Computed values

We ran MS2 on orthorhombic Ga2Al3N5 in Imm2 (remark: doubtful: it includes the strain energy of another functional's geometry) and found that its formation energy is -1.05 eV/atom.

When hexagonal Y3RhGa3Si2 in P-62m is calculated with DFT (PBEsol), the formation energy is -0.86 eV/atom.

When rhombohedral LaPd2Ga in R-3m is calculated with DFT (PBEsol), the formation energy is -0.82 eV/atom.

We ran r²SCAN+D4+SOC on HgZn2SSe2 in Cm (remark: doubtful: it includes the strain energy of another functional's geometry) and found that its formation energy is -0.68 eV/atom.